DFT-LDA predicts that gallium nitride [P6$_3$/mmc] (optimized from the NiAs prototype) has a ΔE relative to the WZ phase of 594.4 meV/atom.